orthorhombic MgZnSSe (space group Pmm2) / DFT-LDA / cell volume per atom 21.8 Å^3/atom
BeZn3S3Se (space group R3m) / SOGGA / direction-averaged hole mass m_h (harmonic mean) 0.436 m0
monoclinic Pb2Zn2S3Te (space group Pm), on the lattice of Pb2Cd2S3Te / HSE06 hybrid DFT / lowest optical-branch frequency at the BZ center (negative for an imaginary mode) 33.63 cm-1
monoclinic Na2Ge2O5 (space group C2/m) / DFT (PBEsol) / cell volume per atom 13.2 Å^3/atom
orthorhombic SrTa2O6 (space group Pbam) / r2SCAN+rVV10 (remark: doubtful: it includes the strain energy of another functional's geometry) / E_f -3.34 eV/atom
NbAl2C2 (space group R-3m) / OFR2 / E_f -0.25 eV/atom
cubic LiZrIrGe (space group F-43m) / PET-MAD-S 1.6 (machine-learned potential) / compression modulus 148 GPa
monoclinic Zn4Se2STe (space group Pm) / PET-OMat-S (machine-learned potential) / cell volume per atom 24.2 Å^3/atom
triclinic TaNb7AlGaGe2 (space group P1) / DFT (PBEsol) / cell volume per atom 16.7 Å^3/atom
hcp Ti, -2.4% biaxial strain in the (10-10) plane / r2SCAN meta-GGA / theoretical E_g 0.00 eV; vs experiment: unstrained Ti (P63/mmc): band gap 0 eV (a metal, no gap)
tetragonal In3P2Sb (space group I-4m2) / r2SCAN meta-GGA / direction-averaged hole mass m_h (harmonic mean) 0.077 m0
monoclinic Rb5HBr3F (space group Cm) / RS-DDH / theoretical E_g 6.06 eV
hexagonal Hf4AsN2S (space group P-6m2), on the lattice of Hf4AuN2S / DFT (PBEsol) / N(E) within ~0.2 eV of E_F 0.395 states/eV per atom
monoclinic HfSe2Br2 (space group C2/m) / rVV10 / E_f -1.20 eV/atom
hexagonal LiNbO2 (space group P63/mmc), -3% uniaxial strain along [11-20], other dimensions held / r2SCAN+D3(BJ)-ATM / theoretical lowest direct band-gap energy E_dir 1.730 eV
tetragonal CdSn3Se4 (space group P4/mmm) / HSE03 / elastic constant C33 125.9 GPa / elastic constant C44 17.92 GPa / Hill-averaged Poisson ratio 0.273 / polycrystalline longitudinal sound velocity 3.830 km s⁻¹ / speed of sound (shear waves, polycrystal) 2.141 km s⁻¹ / elastic-constant Debye temperature T_D 238.6 K